First-principles data

| formula | symmetry | system | method | remark | result |
|---|---|---|---|---|---|
| interstitial H in amorphous In-Hf-Zn-O with an In:Hf:Zn atomic ratio of 3:1:2 | - | 145-atom supercell, sample 3 | HISS + transition-state theory with r2SCAN prefactors | a learned potential made the glass; the activation energy is too high, to judge by measurements on In-Ga-Zn oxides | activation energy of the defect's diffusivity (charge +1, 100 to 400 °C) 1.34 eV; log10 of the diffusivity's Arrhenius prefactor in cm²/s (charge +1, 100 to 400 °C) -1.2 |
| amorphous In-Ga-Zn oxide (In:Ga:Zn = 2:3:1) | - | In atom (neighbours O at 2.09, 2.11, 2.13, 2.19 and 2.19 Å; nearest metal Zn at 3.38 Å; 2.41 Å from the defect) at an O vacancy (charge +2; the missing O was bonded to 4 In; nearest metals In at 2.2 Å, In at 2.4 Å, In at 2.6 Å, Ga at 2.7 Å and In at 2.8 Å) | LAK on r2SCAN geometries | such values missed their lab check, which had only other elements; a learned potential made the glass | quadrupole coupling C_Q of ¹¹⁵In 251 MHz; field-gradient asymmetry η 0.68 |
| interstitial In near the a-Al2O3/a-InGaZn4O7 interface | - | 0.7 Å from interface 2 in a-InGaZn4O7, bonded to 5 O for q = +3 and to 5 O for q = +1 | TASK | one site in one model; one charge is only metastable; the glass itself may hold the carrier; includes a wider rearrangement of the stack; the defect moves or rebonds away from this site; not converged with the cell's size; the same calculation in HSE06 missed its lab check | transition level above valence band of amorphous InGaZn4O7 (+3/+2) 2.32 eV |
| isolated aluminum adatom on the (110) surface of tungsten subjected to 1.5% tensile biaxial strain | - | - | transition-state theory on PBEsol with r2SCAN+rVV10's prefactor | not checked against measurements | rate per path of hopping in the easiest direction (25 °C) 1300 s⁻¹; rate per path of hopping in the easiest direction (100 °C) 110000 s⁻¹; rate per path of hopping in the easiest direction (250 °C) 1.7e+07 s⁻¹; rate per path of hopping in the easiest direction (400 °C) 2.8e+08 s⁻¹ |
| α-cristobalite SiO2(101) with a single-silanol density of 4.9 nm⁻² | - | reaction O-Ta(OEt)4* + H2O → O-Ta(OH)(OEt)3* + EtOH (co-reactant's ligand exchange; following O-H* + Ta(OEt)5 → O-Ta(OEt)4* + EtOH; the grafted Ta is bonded to one O and one OH of the surface), lateral cell size 1.63 nm² | r2SCAN+rVV10 | - | length of the new Ta-O bond in the product 1.98 Å; length of the new H-O bond in the product 1.00 Å |
| GaN | P63mc | interstitial Ni at the threading edge (a-type) dislocation, Burgers vector 1/3⟨11-20⟩, line along [0001], glide plane (1-100), core structure: 5/7 ring, one defect per 10.4 Å of line | dielectric-dependent r2SCAN hybrid on r2SCAN geometries | the same calculation in r2SCAN missed its lab check in Si; relaxed with another moment than in these methods | binding energy to the dislocation (positive if they attract, Fermi level 51% of the way up the gap, charge 0 at the core and +1 in the bulk) 4.22 eV |
| SiH2Cl2(ads) → SiH2Cl(ads) + Cl(ads) on Mo3Si(110) (Si termination, I precoverage 5.9 nm⁻²) | - | lateral cell area: 1.35 nm² | rev-vdW-DF2 | this method missed its lab check on clean surfaces' barriers; the saddle has no imaginary mode on a rigid slab; the layer rearranges into a higher form than its reference, and a lower one may exist; any barrier to entering the layer is left out; DFT didn't follow the whole path | energy of the transition state relative to the gas-phase reactant 1.59 eV |
| gaseous iPr-amd | - | name: the neutral radical of the N,N'-diisopropylacetamidinato ligand | binary-encounter-Bethe (BEB) theory on Hartree-Fock orbitals with an ωB97M-V threshold | not checked against measurements | electron-impact ionization rate coefficient (Maxwellian electrons, kT = 2 eV) 4.3e-16 m³/s; electron-impact ionization rate coefficient (Maxwellian electrons, kT = 3 eV) 3.6e-15 m³/s |